DFT results

Q: What does r²SCAN+D3(BJ)-ATM give for a neutral carbon vacancy in Sc4CSe3 in Cmmm (32-atom simulation cell)?
A: The density of electronic states g(E) within roughly 0.4 eV on either side of the Fermi level is 0.401 states/eV per atom.

Task: estimate the DFT-PBEsol result for MnFeZrSi2 in I-4m2.
Answer: density of electronic states g(E) within roughly 0.4 eV on either side of the Fermi level 0.685 states/eV per atom, spin polarization near the Fermi level -32.53 % and largest single-site spin moment (m_max) 1.985 μB

Task: estimate the DFT-HSE06 result for indium replacing aluminum in LiMoOsAl in F-43m (1 in every 8 substituted).
Answer: density of electronic states g(E) within roughly 0.4 eV on either side of the Fermi level 0.097 states/eV per atom

Q: What does DFT-PBEsol give for scandium replacing lanthanum in Rb2LaOsO6 in Fm-3m (1 in every 4 substituted)?
A: The density of electronic states g(E) within roughly 0.4 eV on either side of the Fermi level is 0.445 states/eV per atom.

Q: What does DFT-HSE06 give for lithium replacing gold in Y5Au2Sb in I4/mcm (1 in every 8 substituted)?
A: The density of electronic states g(E) within roughly 0.4 eV on either side of the Fermi level is 0.626 states/eV per atom.

Q: What does DFT-PBEsol give for a neutral calcium vacancy in CaAu3Al7 in R-3c (44-atom simulation cell)?
A: The density of electronic states g(E) within roughly 0.4 eV on either side of the Fermi level is 0.351 states/eV per atom.

Task: estimate the DFT (LDA) result for Ta4AlB10 in P6/mmm.
Answer: density of electronic states g(E) within roughly 0.4 eV on either side of the Fermi level 0.258 states/eV per atom

Task: estimate the DFT-HSE06 result for a neutral Ta vacancy in NaBaTa2O6 in Cmmm (30-atom cell).
Answer: density of electronic states g(E) within roughly 0.4 eV on either side of the Fermi level 0.479 states/eV per atom

Q: What does r²SCAN+D3(BJ) give for Cu5Si in Cm?
A: The density of electronic states g(E) within roughly 0.4 eV on either side of the Fermi level is 0.284 states/eV per atom.

Task: estimate the DFT-r2SCAN result for a neutral native niobium interstitial in NbNiSn in F-43m (24-atom simulation cell).
Answer: density of electronic states g(E) within roughly 0.4 eV on either side of the Fermi level 0.911 states/eV per atom

Task: estimate the DFT-PBEsol result for neutral hydrogen at an interstitial site in Cu2Si in P-62m (27-atom simulation cell).
Answer: density of electronic states g(E) within roughly 0.4 eV on either side of the Fermi level 0.269 states/eV per atom

Q: What does vdW-DF3-opt2 give for bromine replacing tellurium (next to 3 Hf) in HfSnSe2Te2 in P3m1 (1 in every 8 substituted)?
A: The density of electronic states g(E) within roughly 0.4 eV on either side of the Fermi level is 0.350 states/eV per atom.

Q: What does DFT-PBEsol give for antimony replacing silicon (site 3 of 3) in Fe4TiSi3 in P4/mmm (1 in every 12 substituted)?
A: The density of electronic states g(E) within roughly 0.4 eV on either side of the Fermi level is 0.581 states/eV per atom.

Q: What does DFT-PBEsol give for phosphorus replacing arsenic in a sheet of SnAsTe3 (1 in every 7 substituted)?
A: The density of electronic states g(E) within roughly 0.4 eV on either side of the Fermi level is 0.434 states/eV per atom.

Task: estimate the HISS result for In substituting for Pt in L12 Fe3Pt in Pm-3m (1 in 8) (remark: doubtful: the cells may be in different spin or electronic states, so their differences needn't come from the stated change).
Answer: density of electronic states g(E) within roughly 0.4 eV on either side of the Fermi level 0.218 states/eV per atom, spin polarization near the Fermi level -0.21 %, total magnetization of the cell 77.66 μB and largest single-site spin moment (m_max) 3.327 μB

Task: estimate the optPBE-vdW result for platinum replacing cobalt (next to 7 Co, 6 Ge and 1 Ni) in Co5Ni2Ge4 in P3m1 (1 in every 15 substituted).
Answer: density of electronic states g(E) within roughly 0.4 eV on either side of the Fermi level 0.870 states/eV per atom, spin polarization near the Fermi level -29.38 % and largest single-site spin moment (m_max) 1.341 μB